Formula; Symmetry; Method; Result
MgN3O9; Cc, monoclinic; r2SCAN meta-GGA; "ρλ along the worst axis 807 ×10⁻¹⁶ Ω m²; degree of spin polarization of the current -100 %"
Zn3Rh4Ta; P4/mmm, tetragonal; r2SCAN meta-GGA; ρλ along the worst axis 27.2 ×10⁻¹⁶ Ω m²
Fe3CrTi4; P4/mmm, tetragonal; r2SCAN meta-GGA; ρλ along the worst axis 42.6 ×10⁻¹⁶ Ω m²
Ga4Zn2La; Cmmm, orthorhombic; r2SCAN meta-GGA; ρλ along the worst axis 26.2 ×10⁻¹⁶ Ω m²
PdNiSb6; C2/m, monoclinic; r2SCAN+rVV10; ρλ along the worst axis 19.2 ×10⁻¹⁶ Ω m²
Fe2LaC2; Fddd, orthorhombic; r2SCAN meta-GGA; ρλ along the worst axis 38.4 ×10⁻¹⁶ Ω m²
YZr3Zn4; R-3m; r2SCAN meta-GGA; ρλ along the worst axis 22.9 ×10⁻¹⁶ Ω m²
Pt2Pd3Y; R-3m, rhombohedral; r2SCAN meta-GGA; ρλ along the worst axis 25.9 ×10⁻¹⁶ Ω m²
ZnZrCa; I4/mmm, tetragonal; r2SCAN meta-GGA; ρλ along the worst axis 95.6 ×10⁻¹⁶ Ω m²
TbPt2Si2; I4/mmm; r2SCAN meta-GGA; ρλ along the worst axis 12.5 ×10⁻¹⁶ Ω m²
BaPtGa4; Pmma; r2SCAN meta-GGA; ρλ along the worst axis 24.9 ×10⁻¹⁶ Ω m²
RhGaCuS4; P4122, tetragonal; r2SCAN meta-GGA; ρλ along the worst axis 35.4 ×10⁻¹⁶ Ω m²
PtLaO3; P21/m, monoclinic; r2SCAN meta-GGA; "ρλ along the worst axis 141 ×10⁻¹⁶ Ω m²; degree of spin polarization of the current -97 %"
In2PtPd8; C2/m, monoclinic; r2SCAN meta-GGA; ρλ along the worst axis 18.4 ×10⁻¹⁶ Ω m²
Ru4Ta3Ti; Pmmm, orthorhombic; r2SCAN meta-GGA; "ρλ along the worst axis 13.9 ×10⁻¹⁶ Ω m²; degree of spin polarization of the current 10 %"
SnRuLa3; P-1, triclinic; r2SCAN meta-GGA; ρλ along the worst axis 38.9 ×10⁻¹⁶ Ω m²
Mo4MnSiB2; I4/mcm; r2SCAN meta-GGA; ρλ along the worst axis 20.0 ×10⁻¹⁶ Ω m²
Sc5MgCo4; P4/mmm; r2SCAN meta-GGA; "ρλ along the worst axis 30.5 ×10⁻¹⁶ Ω m²; degree of spin polarization of the current 73 %"
Tl3Ac2Ba; P4/mmm, tetragonal; r2SCAN meta-GGA; ρλ along the worst axis 33.3 ×10⁻¹⁶ Ω m²
Ga2In2Ba3; Immm, orthorhombic; r2SCAN meta-GGA; ρλ along the worst axis 527 ×10⁻¹⁶ Ω m²
Pd2CaAs2; P4/nmm, tetragonal; r2SCAN meta-GGA; ρλ along the worst axis 27.5 ×10⁻¹⁶ Ω m²
HfPd6Zn5; Cmmm; r2SCAN meta-GGA; ρλ along the worst axis 38.3 ×10⁻¹⁶ Ω m²
Pt2Pd9Ni; P4/mmm, tetragonal; r2SCAN meta-GGA; "ρλ along the worst axis 8.77 ×10⁻¹⁶ Ω m²; degree of spin polarization of the current 11 %"
IrAc2Te; R-3m, rhombohedral; r2SCAN+rVV10; ρλ along the worst axis 21.9 ×10⁻¹⁶ Ω m²